Computed values

Q: What does r2SCAN+rVV10 give for a W atom (in C8H19N2OW; bonded to 2 N and O, and to 2 O of the surface) of the adsorbed product of the step O-W(NtBu)2(NMe2)* + H2O → O-W(NtBu)2(OH)* + HNMe2 (earlier: W(NtBu)2(NMe2)2 binds at O-H and loses NMe2 as HNMe2) on OH-terminated amorphous InGaZnO4 (6.9 OH nm⁻²) (adsorbed at an areal density of 0.86/nm²) (remark: one small patch, and a learned potential made the glass; the surface is metastable, as it has a lower form; the product may have lower forms)?
A: The distance from W to its nearest bonded N neighbour is 1.75 Å, the maximum W–N bond length is 1.90 Å, the tungsten–oxygen bond length is 1.99 Å, the shortest W–O bond length to the surface is 1.86 Å, the W-O bond length to surface (max) is 2.12 Å and the height along the surface normal, measured from the adsorbate-free slab's topmost heavy atom is 0.2 Å.